DFT results

TlScO2 in Pmmn was studied in r²SCAN (remark: without LO-TO splitting), where its top zone-centre optical mode equals 567 cm^-1.
Within HSE, MgO2 in P6_3/mmc (remark: without LO-TO splitting) is found to have a top zone-centre optical mode of 1042 cm^-1.
NbP3O10 in P1 was studied in r²SCAN (remark: without LO-TO splitting), where its top zone-centre optical mode equals 1448 cm^-1.
Within r2SCAN+rVV10, ZnIn2Se4 in I-4 (remark: without LO-TO splitting) is found to have a top zone-centre optical mode of 220 cm^-1.
NaTlBi2Se4 in R-3m was studied in r²SCAN (remark: without LO-TO splitting), where its top zone-centre optical mode equals 178 cm^-1.
Within r2SCAN+rVV10, LiPb2InS4 in C2/m (remark: without LO-TO splitting) is found to have a top zone-centre optical mode of 270 cm^-1.
Li2CaMgCl6 in C2/c was studied in r²SCAN (remark: without LO-TO splitting), where its top zone-centre optical mode equals 396 cm^-1.
Within r²SCAN, ordered Hg0.5Zn0.5Se2C2N2 in I-4 (remark: without LO-TO splitting) is found to have a top zone-centre optical mode of 2212 cm^-1.